{"formula": "OH-terminated amorphous SiO₂ (4.1 OH nm⁻²)", "case": "reaction O-[C3H9Si]* + ZrCl4 → O-ZrCl3* + [C3H9Si]Cl at a full inhibitor layer of (dimethylamino)trimethylsilane (bound by SiMe3(NMe2) + H* → SiC3H9* + C2H7N; 2.8 per nm²), in-plane cell area 1.45 nm², pressure of the gas 10 Pa", "xc": "transition-state theory on ωB97M-V//r²SCAN+rVV10", "remark": "not checked against measurements; one patch of a glass that a learned potential made; the slab has a lower form; with estimated vibrations", "log10 of the rate constant from the adsorbed state in s⁻¹ at 250 °C": -3.2}